DFT results

Within PET-MAD-S 1.6 (machine-learned potential), Hf5Al (space group P-62m) is found to have an elastic stiffness c44 of 59.12 GPa, a Poisson's ratio (Voigt–Reuss–Hill average) of 0.236, a longitudinal sound speed in the polycrystalline material of 3.771 km s⁻¹, a vt (polycrystal) of 2.217 km s⁻¹ and a Debye temperature ΘD from the average sound velocity of 263.9 K.